Calculated properties

We ran HSE06 on r²SCAN geometries on an O atom (bonded to 1 In and 3 Zn; 2.66 Å from the defect) at an O vacancy holding two H (charge 0; as two H on metals; the missing O was bonded to 2 In and 1 Ga; nearest metals Ga at 1.8 Å, In at 2.3 Å, Zn at 2.8 Å, In at 2.9 Å and Zn at 3.5 Å) in amorphous phase of InGaZnO4 (270 K/ps quench) (remark: such values missed their lab check; a learned potential made the glass; includes a lasting rearrangement of the glass) and found that its quadrupole coupling C_Q of ¹⁷O is 2.24 MHz.